DFT results

[TPSS] HfZr2TiSi4 in Pm: density of states within about 0.4 eV of the Fermi level = 0.341 states/eV per atom
[PBE] RuBiO₃ in R3c, #161, point defect Cd(Bi), 1-in-6 replacement: density of states within about 0.4 eV of the Fermi level = 0.675 states/eV per atom
[PBE] ordered Hf₀.₄Ti₀.₆C in R3̄m, #166, point defect W(Ti) (site 2 of 2), doped with 16.7% tungsten: density of states within about 0.4 eV of the Fermi level = 0.204 states/eV per atom
[SCAN] ordered Ge₀.₇₅Sn₀.₂₅ in P3m1, #156, point defect As(Ge) (next to 1 Ge and 3 Sn), 1-in-27 replacement: density of states within about 0.4 eV of the Fermi level = 0.142 states/eV per atom
[r2SCAN] ordered Hf₀.₈Zr₀.₂N in I4/m, #87, point defect V(N)[0] (next to 4 Hf and 2 Zr), 30-atom host supercell: density of states within about 0.4 eV of the Fermi level = 0.314 states/eV per atom
[BLYP] GeSi2C2Sn in I-4m2: density of states within about 0.4 eV of the Fermi level = 0.107 states/eV per atom
[optB88-vdW] Os₄LaAs₁₂ in Im3̄, #204, point defect Os(As)[0], 34-atom host supercell: density of states within about 0.4 eV of the Fermi level = 0.217 states/eV per atom
[revPBE] ordered Zr₀.₂₅Ti₁.₇₅N in Amm2, #38: density of states within about 0.4 eV of the Fermi level = 0.529 states/eV per atom
[AM05] Ba₃N in P3̄1m, #162, point defect V(Ba)[0], 24-atom host supercell: density of states within about 0.4 eV of the Fermi level = 0.605 states/eV per atom
[LDA] HfMoCO in P3m1, Nb substituting for Hf, 25% Nb: density of states within about 0.4 eV of the Fermi level = 0.409 states/eV per atom
[PBEsol] PbSi3Ge4 in P-4m2, neutral Ge vacancy (next to 4 Si), 32-atom cell: density of states within about 0.4 eV of the Fermi level = 0.211 states/eV per atom
[PBEsol] Hf₄C₃N in Pm3̄m, #221, point defect Y(Hf) (next to 4 C and 2 N), doped with 12.5% yttrium: density of states within about 0.4 eV of the Fermi level = 0.159 states/eV per atom